DFT-r2SCAN run on CuAuAl2S4 (I-42m) finished: mean Bader basin volume V_Bader of Cu = 13.7 Å3, mean Bader basin volume V_Bader of Au = 24.1 Å3, mean Bader basin volume V_Bader of Al = 5.4 Å3, mean Bader basin volume V_Bader of S = 26.9 Å3